{"formula": "ScIn2AlN4", "sg": "Cmmm", "case": "-1% uniaxial strain along [001]", "xc": "PBEsol on HSE06 bands + SOC", "orientation-averaged electron mobility at room temperature [cm2/V·s]": 714.5, "longitudinal electron mobility (parallel to stress, 300 K) [cm2/V·s]": 740.0, "average μe perpendicular to the stress direction at room temperature [cm2/V·s]": 701.8, "μp at room temperature (isotropic average) [cm2/V·s]": 70.15, "hole mobility parallel to the applied stress at room temperature [cm2/V·s]": 69.69, "average hole mobility perpendicular to the stress at room temperature [cm2/V·s]": 70.38}
{"formula": "MoPtNi₂", "sg": "No. 119", "xc": "AM05", "formation energy from the elements [eV/atom]": -0.2}
{"formula": "AuCu₄In", "sg": "No. 156", "xc": "PET-OMAD-S (machine-learned potential)", "single-crystal elastic constant C44 [GPa]": 42.83, "polycrystalline Poisson's ratio ν (Hill average)": 0.383, "longitudinal sound velocity vl (polycrystalline) [km s⁻¹]": 3.877, "transverse acoustic velocity vT in polycrystalline form [km s⁻¹]": 1.689, "ΘD (elastic) [K]": 233.7}
{"formula": "CdGaAlSe₃Te", "sg": "No. 1", "case": "constrained to the CdInAlSe₃Te lattice", "xc": "DFT (r2SCAN)", "calculated band-gap energy [eV]": 2.0}
{"formula": "CuZnGe", "sg": "No. 216", "case": "constrained to the AuZnGe lattice", "xc": "rev-vdW-DF2", "density of states within about 0.2 eV of the Fermi energy [states/eV per atom]": 0.376, "⟨vF⟩ [10⁵ m/s]": 10.00}
{"formula": "Ta₈Ga", "sg": "No. 139", "xc": "PET-OMat-S (machine-learned potential)", "Hill shear modulus [GPa]": 48.30, "VRH Young's modulus [GPa]": 132.8, "single-crystal elastic constant C11 [GPa]": 212.6, "single-crystal elastic constant C12 [GPa]": 172.7, "single-crystal elastic constant C13 [GPa]": 145.8, "single-crystal elastic constant C33 [GPa]": 231.0}
{"formula": "HfRhCuAl", "sg": "F-43m", "xc": "MS0", "density of states within about 0.2 eV of the Fermi energy [states/eV per atom]": 0.556, "⟨vF⟩ [10⁵ m/s]": 4.442}
{"formula": "Sr₂MgZn", "sg": "No. 123", "case": "applied [100]–[001] shear of +3.38%", "xc": "HISS", "softest optical mode frequency at q = 0 (negative if unstable) [cm⁻¹]": 75.23}
{"formula": "MgGeSe₂", "sg": "No. 186", "case": "constrained to the MgGeS₂ lattice", "xc": "r2SCAN+rVV10", "calculated lowest direct bandgap [eV]": 2.221}
{"formula": "Pt₂Te₂ClF₃", "sg": "No. 1", "xc": "rVV10", "remark": "doubtful", "reciprocal of the direction-averaged inverse hole effective mass [m_0]": 1.736}
{"formula": "ZrTi₃C₄", "sg": "No. 139", "xc": "GAM", "formation energy from the elements [eV/atom]": -0.2}
{"formula": "MgLaY", "sg": "No. 107", "xc": "hybrid DFT (HSE06)", "formation energy from the elements [eV/atom]": -0.1}
{"formula": "B-V₂O₅", "xc": "DFT (r2SCAN)", "formation energy from the elements [eV/atom]": -2.4, "experiment": "V2O5 (Pmmn): formation enthalpy = -1550 kJ/mol, or -2.29 eV/atom"}
{"formula": "K₂SnCd₂Te₄", "sg": "No. 12", "xc": "DFT-PBEsol", "ε(0)": 25}
{"formula": "YTiHfIr₂", "sg": "No. 119", "case": "constrained to the YTiNbIr₂ lattice", "xc": "DFT-PBEsol", "electrical resistivity at 300 K [μΩ cm]": 44}
{"formula": "Cu₂GaAlSe₄", "sg": "No. 82", "xc": "DFT (r2SCAN)", "formation energy from the elements [eV/atom]": -0.7}
{"formula": "KCl₂", "sg": "No. 139", "xc": "WC", "cell volume per atom [Å³ per atom]": 32}
{"formula": "RhPtAl₂", "sg": "No. 65", "xc": "hybrid DFT (HSE06)", "formation energy from the elements [eV/atom]": -1.2}
{"formula": "Ag₂Al", "sg": "No. 15", "xc": "SevenNet-l3i5 (machine-learned potential)", "formation energy from the elements [eV/atom]": -0.1}
{"formula": "Al4Sb3As", "sg": "Pm-3m", "xc": "DFT (LDA)", "calculated band-gap energy [eV]": 0.0}
{"formula": "BaWSe₄", "sg": "No. 88", "xc": "DFT (LDA)", "formation energy from the elements [eV/atom]": -0.7}
{"formula": "LiYSe₂", "sg": "No. 164", "xc": "hybrid DFT (HSE06)", "a-axis length [Å]": 3.997, "lattice parameter c [Å]": 6.704, "density [g/cm3]": 4.545, "mean NN distance [Å]": 2.851}
{"formula": "Mg4SbPN6", "sg": "Cm", "xc": "PET-OMAD-S (machine-learned potential)", "cell volume per atom [Å³ per atom]": 12}
{"formula": "Hf₂N", "sg": "No. 58", "xc": "SevenNet-0 (machine-learned potential)", "formation energy from the elements [eV/atom]": -1.3}
{"formula": "Pd₂Au₃In₃", "sg": "No. 189", "xc": "DFT (r2SCAN)", "softest optical mode frequency at q = 0 (negative if unstable) [cm⁻¹]": 29.66}
{"formula": "In2GaN2As", "sg": "P3m1", "xc": "PET-OMAD-S (machine-learned potential)", "cell volume per atom [Å³ per atom]": 18}
{"formula": "NaZnTeH", "sg": "No. 166", "xc": "optB86b-vdW", "remark": "doubtful", "me* [m_0]": 0.31}
{"formula": "BrF₅", "sg": "No. 36", "case": "under 4.5 GPa pressure", "xc": "rVV10", "remark": "without LO-TO splitting", "highest optical phonon frequency at Γ [cm⁻¹]": 637}
{"formula": "Cd₂SeS", "sg": "No. 115", "case": "3/3 superlattice", "xc": "PBEsol+D3", "calculated band-gap energy [eV]": 0.9}
{"formula": "CdAl4P4Se", "sg": "R3m", "xc": "DFT-PBEsol", "reciprocal of the direction-averaged inverse hole effective mass [m_0]": 0.421, "Hill shear modulus [GPa]": 37.26, "VRH Young's modulus [GPa]": 96.60, "single-crystal elastic constant C11 [GPa]": 135.3, "single-crystal elastic constant C12 [GPa]": 51.81}
{"formula": "WPtRu", "sg": "No. 129", "case": "constrained to the WPtCu lattice", "xc": "hybrid DFT (HSE06)", "calculated band-gap energy [eV]": 0.0}
{"formula": "CaZnO₂", "sg": "No. 115", "xc": "PET-OMAD-S (machine-learned potential)", "cell volume per atom [Å³ per atom]": 13}